DFT results

compound & system & functional & remark & log10(k$_{rev}$/s⁻¹) with zero-point energy correction at 125 °C & log10(k$_{rev}$/s⁻¹) with zero-point energy correction at 400 °C \\
\hline
Ge DB with Ge_2O backbonding near the GeO$_{2}$/Ge(001) interface & 0.9 Å into the Ge from interface 1, total charge 0, reaction: among the atoms of Ge-H + HCl, a step that breaks Ge-H and O-H and forms Ge-Cl and H-H & r²SCAN+rVV10 + transition-state theory with a kT/h prefactor & one path at one site in one model; a more direct path may be much lower; the products have a lower arrangement; not checked against measurements & 11.0 & 12.0 \\
a Si dangling bond (backed by three C) near the interface of SiO2 on 4H-SiC(1-100) & 0.2 Å into the 4H-SiC from interface 1, total charge 0, reaction: Si• + HF → Si-F + H & r²SCAN + transition-state theory with a kT/h prefactor & one path at one site in one model; the released atom ends up bonded, not free; a higher saddle may be missing; the products have a lower arrangement; not checked against measurements & 2.3 & 6.9 \\
Si DB backed by three O atoms near the Si(110)/SiO$_{2}$ interface & 4.3 Å into the amorphous SiO2 from interface 2, total charge 0, reaction: Si• + NH3 → Si-NH2 + H & r²SCAN + transition-state theory with a kT/h prefactor & one path at one site in one model; the bonds that change differ from those named; not checked against measurements & 9.4 & 11.1 \\
SiO$_{2}$ on Si$_{0.5}$Ge$_{0.5}$(001) pseudomorphic to Si & Si dangling bond (backed by two Si and one Ge, a centre of the Pb family) near the interface, 0.9 Å into the Si0.5Ge0.5 from interface 1, total charge 0, reaction: Si• + HCl → Si-Cl + H & r²SCAN+rVV10 + transition-state theory with a kT/h prefactor & one path at one site in one model; a route with other bond changes is lower; the released atom ends up bonded, not free; the products have a lower arrangement; not checked against measurements & 2.1 & 6.8 \\